DFT results

Ge1 Mo1 Si3 W1 in No. 38, neutral tungsten vacancy, vs. pure elements, 36 atoms/cell; GGA-PBE; formation energy E_f: 2.81 eV
Cd2Zn2SSe3 in Pm, neutral S-on-Se antisite (site 3 of 3), 32-atom cell; optB88-vdW; calculated widest band gap in the vicinity of the Fermi level: 0.826 eV; calculated electronic gap between occupied and empty levels: 0.826 eV